r2SCAN+rVV10 gives IrTe₂S₆ (C2/m) a reflectivity for light of wavelength 450 nm of 39 %, a reflectivity for light of wavelength 550 nm of 37 %, a reflectivity for light of wavelength 633 nm of 33 % and a reflectivity for light of wavelength 650 nm of 33 %.
r2SCAN+rVV10 gives C4H14O6P2Sn (P21/c) an elastic constant C46 of 3.5 GPa.
r²SCAN predicts that Gd₄O₄Se₃ (Amm2) has a conduction-band effective mass of 0.24 m_e.
r²SCAN predicts that Pt₅Al (C2/m) has an atomic volume of 15 Å³ per atom.
r2SCAN+U predicts that KMnO₂ (P2₁/m) has an electron effective mass along the b axis of 0.79 m_e, a conduction-band effective mass 16° off the bc-plane normal of 5.7 m_e and an electron effective mass in a direction tilted 16 degrees from the c axis of 22 m_e.
r²SCAN gives PuNiAs (P6₃/mmc) an imaginary part of the dielectric constant due to interband transitions at 3 eV of 11 and an imaginary part of the dielectric constant due to interband transitions at 5 eV of 8.2.
HSE gives C₆H₁₀N₄O₄ (P1̄) a computed min. direct gap of 5.09 eV and a computed SOC-corrected band gap of 5.04 eV.
r²SCAN gives cesium pertechnetate (Pnma) a number of electrons in occupied 5p states per Cs atom of 6.0, a centre of gravity of the occupied Cs 5p states with respect to the top of the valence band of -4.95 eV, a number of electrons in occupied 4d states per Tc atom of 4.2, a centre of gravity of the occupied Tc 4d states with respect to the top of the valence band of -3.74 eV, a number of electrons in occupied 2p states per O atom of 4.7 and a centre of gravity of the occupied O 2p states with respect to the top of the valence band of -1.42 eV.